DFT results

Crystal & Theory & Remark & Binding energy (positive if they attract) (between neutral defects) [eV] \\
\hline
vanadium on Mo's site beside O on Se's site in free-standing monolayer 2H-MoSe2 & r2SCAN+rVV10 & not checked against measurements & 0.23 \\
Zr on Mo's site beside O on S's site in free-standing monolayer 2H-MoS2 & r2SCAN+rVV10 & not checked against measurements & 0.59 \\